{"compound": "bond scission in SiCl2N(CH3)2* yielding SiClN(CH3)2* + Cl* on hexagonal MoSi2(10-11) terminated by Si atoms", "method": "harmonic transition-state theory on rev-vdW-DF2", "remark": "this method missed its lab check on barriers", "log10 kf(200 °C) in s⁻¹": 9.4, "log10 kf(300 °C) in s⁻¹": 10.1, "log10 kf(400 °C) in s⁻¹": 10.5, "log10(k_rev/s⁻¹) at 300 °C, per site at unit coverages": 4.6}
{"compound": "gaseous InClI2", "system": "name: chlorodiiodoindium", "method": "PBE0-D3(BJ)//ωB97X-D3(BJ)", "remark": "not checked against measurements; probably a little low, as the bonds to iodine come out too short", "EA_v [eV]": 1.26, "E(neutral) − E(anion) at the anion's equilibrium geometry [eV]": 3.17}
{"compound": "inward diffusion of P at the Ir(111) surface", "system": "1.7 P atoms/nm², from its most stable site on the surface to that 2.15 to 4.3 Å deep", "method": "rev-vdW-DF2 + harmonic transition-state theory", "remark": "not checked against measurements; the saddle leads to a state with a displaced host atom", "rate constant at 200 °C expressed as log₁₀(k/s⁻¹)": -47.2, "rate constant at 300 °C expressed as log₁₀(k/s⁻¹)": -36.8, "rate constant at 400 °C expressed as log₁₀(k/s⁻¹)": -29.4}
{"compound": "indium gallium oxide (amorphous, 1 In per 1 Ga)", "system": "In atom (neighbours O at 2.09, 2.15, 2.17 and 2.24 Å; H at 1.90 Å; nearest metal In at 3.21 Å; 1.9 Å from the defect) at an O vacancy holding one H (charge -1; as H on metal; the missing O was bonded to 4 In; nearest metals In at 2.1 Å, In at 2.3 Å, In at 2.3 Å, In at 2.6 Å and Ga at 3.1 Å)", "method": "HSE06 ΔSCF on r2SCAN geometries", "remark": "not checked against measurements; a learned potential made the glass; it may ionize in a larger cell; metals trap two of the electrons, and in HSE06 such forms are almost never as stable as charge +1; without the cell's charged background, about 0.2 eV higher per unit of positive charge", "EB(In 3d) − ⟨EB(In 3d, defect-free film)⟩ [eV]": -0.07}
{"compound": "monoclinic zirconia", "system": "substitutional F on the O site (FO), charge 0, spin 1/2, on the O site with 3 Zr at a mean 2.09 Å, about C1 symmetry, nucleus: F with 3 Zr at 2.19 to 2.28 Å and 1 O at 2.49 Å, part of the defect, 2.22 Å from the atom with the most spin", "method": "r2SCAN on HSE06 geometries", "Voronoi spin population of the atom [electrons]": 0.010}
{"compound": "*CHCHC(CHC)CHCH + *O → *CHCHC(CHC)CHC + *OH on Ni(111)", "method": "rev-vdW-DF2", "carbon-hydrogen distance in the activated complex (bond being broken) [Å]": 1.44, "H···O distance in the TS geometry (bond making) [Å]": 1.30, "magnitude of the imaginary frequency at the transition state in the rigid-slab approximation [cm^-1]": 1614, "transition-state net Bader charge of the adsorbate [e]": -1.93, "ΔZPE‡ (forward) [eV]": -0.12}
{"compound": "CH3CHCH2 adsorbed on Si-terminated TaSi2(10-12)", "method": "r2SCAN+rVV10//rev-vdW-DF2", "remark": "the same calculation in rev-vdW-DF2 missed its lab check", "adsorption energy (negative values indicate binding) [eV]": -1.23, "ΔE_form (ref. CH4(g) and H2(g)) [eV]": 1.94}
{"compound": "uncovered (111) face of platinum", "system": "N atom (in C2H6N; bonded to 2 C, and to 2 Pt of the surface) of the adsorbed product of the step SiMe3(NMe2) → SiMe3* + NMe2*, adsorbed at a surface density of 0.94 × 10¹⁴ per cm²", "method": "r2SCAN+rVV10", "remark": "the program warned about the relaxation's electronic state; the product may have lower forms", "internuclear distance of the nitrogen-carbon bond [Å]": 1.47, "d_min(N_ads–Pt_surf) [Å]": 2.09, "longest N–Pt(surf) bond length [Å]": 2.13, "height z (z = 0 at the top heavy atom of the adsorbate-free surface) [Å]": 1.7}
{"compound": "amorphous InGaZnO4 of low density (5.53 g/cm³)", "system": "O atom (bonded to 2 In, 1 Ga and 1 Zn at 1.92 to 2.29 Å), defect-free, quenched sample 2", "method": "LAK on r2SCAN geometries", "remark": "such values missed their lab check; a learned potential made the glass", "¹⁷O quadrupolar coupling constant C_Q [MHz]": -1.82}
{"compound": "Ge(100)-2×1:H, with a single H on every dimer atom", "system": "PH3 adsorbed, 1.28 nm² periodic slab model", "method": "HSE06-D3(BJ)//r2SCAN+rVV10", "remark": "not checked against measurements", "E_ads of the molecule (negative = bound) [eV]": -0.33}
{"compound": "nickel monoaluminide (NiAl)", "space_group": "Pm-3m, no. 221", "system": "Rh impurity, chemical-potential range limited by precipitation of the pure elements or by vacancies forming spontaneously, without other compounds as competing phases", "method": "r2SCAN", "remark": "this method missed its lab check; this route is in doubt", "equilibrium activation energy for diffusion by the Al vacancy mechanism, relative to its most stable site (Ni-rich limit) [eV]": 3.64, "activation energy for Al-vacancy-mediated diffusion at equilibrium under Al-rich conditions, referenced to the most stable site [eV]": 6.81}
{"compound": "gas-phase dissociative ionization e⁻ + In(CH2SiMe3)Cl2 → In(CH2SiMe3)Cl + Cl⁺ + 2 e⁻", "method": "PBE0-D3(BJ)//ωB97X-D3(BJ)", "remark": "not checked against measurements", "thermochemical reaction threshold ΔE(0 K) [eV]": 16.82}
{"compound": "gaseous Sn(OH)(acac)", "system": "name: (acetylacetonato)(hydroxo)tin", "method": "ωB97X-D3(BJ)", "shortest distance from the central tin atom to a ligand oxygen atom [Å]": 1.986, "longest Sn–O distance from the central atom to a ligand [Å]": 2.161, "smallest angle between two Sn–O bonds at the same Sn atom [deg]": 82, "max. bond angle O-Sn-O [deg]": 92}
{"compound": "amorphous Si3N4 with 4.3 NH2 and 4.3 NH per nm²", "system": "reaction [CHO2]* + Ru(tmm)(CO)3 → [CHO2]Ru(tmm)(CO)2* + CO (Ru(tmm)(CO)3 = tricarbonyl(trimethylenemethane)ruthenium) at a full inhibitor layer of HCOOH (bound by HCOOH + NH2* → CHO2* + NH3; 4.3 per nm²), less one molecule per cell,, 1.16 nm² cell, gas at 10 Pa", "method": "transition-state theory on r2SCAN+rVV10", "remark": "not checked against measurements; its edge-sharing tetrahedra may be unusually reactive; one patch of a glass that a learned potential made; the slab has a lower form; with estimated vibrations", "log₁₀ of the net reaction rate per surface site (s⁻¹) at 150 °C, side reactions ignored": -12.9, "log₁₀ of the net reaction rate per surface site (s⁻¹) at 250 °C, side reactions ignored": -10.5, "log₁₀ of the net reaction rate per surface site (s⁻¹) at 350 °C, side reactions ignored": -8.8}
{"compound": "a-SiO2 with a surface OH coverage of 4.1 per nm²", "system": "reaction O-H* + Hf(NMe2)4 → O-Hf(NMe2)3* + HNMe2 (Hf(NMe2)4 = tetrakis(dimethylamido)hafnium) at a full inhibitor layer of bis(dimethylamino)dimethylsilane (bound by SiMe2(NMe2)2 + H* → SiC4H12N* + C2H7N; 2.1 per nm²), 1.45 nm² periodic slab model", "method": "optB88-vdW//r2SCAN+rVV10", "remark": "not checked against measurements; one patch of a glass that a learned potential made; the slab has a lower form", "saddle-point energy relative to the isolated reactants [eV]": -0.44, "ETS − EIS, with the adsorbed state as initial state (IS) [eV]": 0.55, "reaction energy to the adsorbed products, relative to the separated reactants [eV]": -1.39, "ΔE_rxn (separated reactants → separated products) [eV]": -0.91}
{"compound": "bare Si(100) in the p(2×2) buckled-dimer reconstruction", "system": "Cl atom (in Cl2Zr; bonded to Zr; one of 2 alike) of reacted ZrCl4 (split into Cl2Zr (on Si) and 2 × Cl (on Si)), adsorbed at a surface density of 0.85 × 10¹⁴ per cm²", "method": "r2SCAN ΔSCF on r2SCAN+rVV10 geometries", "remark": "its lab check passed, but had no case like this; other products may be lower", "Cl 2p3/2 XPS peak position on a binding-energy scale zeroed at the adsorbate-free surface's vacuum level and calibrated with one measured line [eV]": 203.87}
{"compound": "gas-phase dissociative ionization e⁻ + Mo(O)Me → MoMe + O⁺ + 2 e⁻", "method": "PBE0-D3(BJ)//ωB97X-D3(BJ)", "remark": "not checked against measurements", "thermochemical reaction threshold ΔE(0 K) [eV]": 19.63}
{"compound": "gaseous MoO2Et⁻", "system": "singlet, rearranged, anion of: ethyldioxomolybdenum", "method": "ωB97X-D3(BJ)", "minimum internuclear distance r_min(Mo–O) [Å]": 1.719, "minimum internuclear distance r_min(Mo–C) [Å]": 2.140}
{"compound": "interstitial fluorine just below the rhodium (111) surface", "system": "1.8 fluorine atoms per nm², in the most stable of the sites lying 2.15 to 4.3 Å under the surface", "method": "rev-vdW-DF2", "remark": "metastable, as a structure with a displaced host atom lies lower", "h_F above the clean-surface top atomic plane [Å]": -3.44, "shortest F–Rh distance [Å]": 1.99, "atoms-in-molecules (AIM) charge of fluorine [e]": -0.63}
{"compound": "V_O near the a-SiO2/a-InGaZnO4 interface, model 2", "system": "1.2 Å from interface 1 on the amorphous InGaZnO4 side", "method": "r2SCAN", "remark": "one site in one model; shallow levels aren't counted; the defect moves or rebonds away from this site; a nearby site is lower; a lower structure may be missing", "stable charge state across the a-InGaZnO4 band gap [e]": 2}
{"compound": "α-PbO2-type TiO2 with 2 Pb for Ti and 2 O vacancies in 8 formula units", "system": "most stable configuration found, fully relaxed cell, P1 symmetry", "method": "r2SCAN+rVV10", "remark": "not checked against measurements; the α-PbO2-type cell is probably only metastable; the α-PbO2-type cell is partly reconstructed; the α-PbO2-type cell's phonons weren't tested", "mean Ti–X distance (X = bonded atom) [Å]": 1.890, "CN_eff(Ti)": 4.5, "mean Pb–X distance (X = bonded atom) [Å]": 2.432, "CN_eff(Pb)": 5}
{"compound": "the reaction Mo(NH2)Br4* → Mo(NH2)Br3* + Br* on Mo/N-terminated β-Mo2N(001)", "method": "rev-vdW-DF2", "molybdenum-bromine distance in the activated complex (bond being broken) [Å]": 3.04, "magnitude of the imaginary frequency at the transition state in the rigid-slab approximation [cm^-1]": 33, "transition-state net Bader charge of the adsorbate [e]": -1.25, "ΔZPE‡ (forward) [eV]": -0.01}
{"compound": "gas-phase reaction SbF2 → SbF + F", "method": "a collision-limit estimate on ωB97M(2)//PBE0-D3(BJ)", "remark": "not checked against measurements", "log10 of an upper bound on the high-pressure rate constant in s⁻¹ at 200 °C": -32.7, "log10 of an upper bound on the high-pressure rate constant in s⁻¹ at 300 °C": -24.2, "log10 of an upper bound on the high-pressure rate constant in s⁻¹ at 400 °C": -18.3}
{"compound": "copper dialuminide (CuAl2)", "space_group": "I4/mcm, no. 140", "system": "randomly distributed O interstitials, 2.9 for every 100 atomic sites of the perfect crystal", "method": "PBEsol", "ρ_calc [g/cc]": 4.50, "volume dilatation referred to a perfect lattice of as many sites (uncertain by no less than 0.5 percentage points) [%]": 1.2}
{"compound": "amorphous carbon-doped silicon oxide (SiCOH) with a methyl/Si molar ratio of unity (represented by Si22C22O33H66)", "system": "reaction Si-O + H2 → Si-H + H-O of one molecule with one Si-O bond, minimum over the sampled bonds of this type", "method": "r2SCAN on r2SCAN+rVV10 geometries", "remark": "the same calculation in r2SCAN+rVV10 missed its lab check on reaction energies; the glass is a bond-switching model", "energy change on reaction, starting from the free gas and the gas-free glass (negative when favoured) [eV]": 0.88}
{"compound": "clean (110) facet of W", "system": "reaction SiH3(NiPr2) → SiH2(NiPr2)* + H* (SiH3(NiPr2) = (diisopropylamino)silane) at a full inhibitor layer of butanethiol (bound by BuSH → C4H9* + S* + ½ H2; 2.7 per nm²), 1.48 nm² periodic slab model", "method": "r2SCAN+rVV10", "remark": "not checked against measurements; the inhibitors move aside, over an unknown barrier", "reaction energy to the adsorbed products, relative to the separated reactants [eV]": -2.37}
{"compound": "the aqueous conversion of [MoF2(OH)3(H2O)]⁻ (distorted octahedral, triplet) to [MoOF2(OH)(H2O)]⁻ (trigonal bipyramidal, singlet)", "system": "balanced by liquid water", "method": "r2SCAN-D4/SMD//B3LYP-D4 with no outer waters", "remark": "not checked against measurements", "standard Gibbs free energy change at 25 °C [kJ/mol]": 64.2}
{"compound": "the gas-phase dissociation Pt(OH) → Pt + OH", "method": "CCSD(T)//ωB97X-D3(BJ)", "remark": "not checked against measurements; a ground state's spin is unsure", "bond strength (BDE, 0 K) [eV]": 3.07}
{"compound": "clean TiN(100) surface", "system": "MoO2Br2 adsorbed on a full inhibitor layer of bis(dimethylamino)dimethylsilane (bound by SiMe2(NMe2)2 → SiC4H12N* + C2H6N*; 1.1 per nm²), less one molecule per cell,, 1.78 nm² periodic slab model", "method": "transition-state theory on rev-vdW-DF2//r2SCAN+rVV10", "remark": "not checked against measurements; its electronic state is in doubt; with estimated vibrations", "Ea(molecular desorption, 400 °C) in the Arrhenius rate law [eV]": 4.28, "decadic logarithm of the molecular desorption rate constant in s⁻¹ at 250 °C": -22.1, "decadic logarithm of the molecular desorption rate constant in s⁻¹ at 400 °C": -12.9, "decadic logarithm of the molecular desorption rate constant in s⁻¹ at 550 °C": -7.1}
{"compound": "gas-phase dissociation GaCl(NMe3)⁺ → Ga(NMe3) + Cl⁺", "method": "ωB97M-V//ωB97X-D3(BJ)", "remark": "not checked against measurements", "E_diss at 0 K [eV]": 10.14}
{"compound": "gaseous CpH", "system": "name: cyclopentadiene", "method": "r2SCAN-D4//ωB97X-D3(BJ)", "remark": "this method's mean absolute error is over its lab check's limit", "first vertical ionization energy [eV]": 8.38}
{"compound": "gaseous MgH(vinyl)", "system": "name: hydrido(vinyl)magnesium", "method": "binary-encounter-Bethe (BEB) theory on Hartree-Fock orbitals with an ωB97M-V threshold", "remark": "not checked against measurements", "Maxwellian EII rate coefficient at kT_e = 2 eV [m³/s]": 4.4e-16, "Maxwellian EII rate coefficient at kT_e = 3 eV [m³/s]": 3.1e-15, "Maxwellian EII rate coefficient at kT_e = 5 eV [m³/s]": 1.7e-14, "Maxwellian EII rate coefficient at kT_e = 10 eV [m³/s]": 7.4e-14}